Calculated properties

r2SCAN+U run on CoSn(SO₄)₂ (P-1) finished: minimum sulfur–oxygen bond distance d_min = 1.46 Å, minimum cobalt–oxygen bond distance d_min = 2.02 Å, minimum tin–oxygen bond distance d_min = 2.55 Å
r2SCAN+rVV10 run on AuSbTe (C2/c), at 300 K finished: lattice component of thermal conductivity (κ_l) = 2.4 W/m·K, κ_lat without phonon-isotope scattering = 2.4 W/m·K, lattice thermal conductivity at a crystallite size of 100 nm = 1.6 W/m·K, lattice thermal diffusivity α_L = 1.6 mm²/s, constant-volume volumetric heat capacity ρc_v = 1.49 MJ/(m³ K), anharmonic linewidth/frequency (heat-capacity-weighted, %) = 1.1
r2SCAN run on Mg₁₄CdZnO₁₆ (P4/mmm), at 600 K finished: ω at 50% κ_ph accumulation (100 nm grains) = 119 cm-1, ω at 90% κ_ph accumulation (100 nm grains) = 360 cm-1
HSE06 with spin–orbit coupling run on ThNF (R-3m), valence-band holes finished: Seebeck coefficient S at T = 900 K and doping concentration 1e+18 cm⁻³ = 731 μV/K, Seebeck coefficient S at T = 900 K and doping concentration 1e+19 cm⁻³ = 532 μV/K, Seebeck coefficient S at T = 900 K and doping concentration 1e+20 cm⁻³ = 334 μV/K, Seebeck coefficient S at T = 900 K and doping concentration 1e+21 cm⁻³ = 138 μV/K
HSE06 run on Ge₂B₂O₅ (P1) finished: high-frequency dielectric constant = 3.54, index of refraction (n) = 1.88, birefringence Δn = 0.043, R (below E_g) = 0.094, electronic polarizability = 12.0 Å³ per formula unit
r2SCAN+rVV10 run on Mg₂Ga₂SeS₄ (P-3m1), at 300 K finished: ω at 50% κ_ph accumulation (100 nm grains) = 88 cm-1, ω at 90% κ_ph accumulation (100 nm grains) = 138 cm-1
r2SCAN run on SrDy2O4 (Pnma) finished: conduction-band Fröhlich electron–phonon coupling constant = 2.75, electron-polaron binding energy E_b = 176 meV, electron-polaron mass m_pol = 1.4 m0, ⟨ħω_LO⟩ = 62 meV
r2SCAN+rVV10 run on Am₄OBr₆ (P6₃mc), at 300 K finished: lattice component of thermal conductivity (κ_l) = 0.50 W/m·K, κ_lat without phonon-isotope scattering = 0.50 W/m·K, lattice thermal conductivity at a crystallite size of 100 nm = 0.41 W/m·K, lattice thermal diffusivity α_L = 0.34 mm²/s, constant-volume volumetric heat capacity ρc_v = 1.45 MJ/(m³ K), anharmonic linewidth/frequency (heat-capacity-weighted, %) = 4.9